Simulation summary

Cd4HgS4Se(11-20) in R3m, rhombohedral, d_slab = 4.2 Å
functional: DFT-HSE06
theoretical band gap: 2.74 eV

YAgS2(100) in C2, monoclinic, d_slab = 16.6 Å
functional: r²SCAN+D3(BJ)-ATM
surface energy: 0.74 J/m2

Ag3Zn3Al2 in C2/m, monoclinic, Al_Ag (q = 0) (14-fold site), 32-atom cell, μ_i = μ_i(pure element)
functional: MACE-MPA-0 (machine-learned potential)
formation energy: 0.29 eV

BaAgGa3(100) in I4mm, tetragonal, d_slab = 9.0 Å
functional: DFT-r2SCAN
work function: 3.38 eV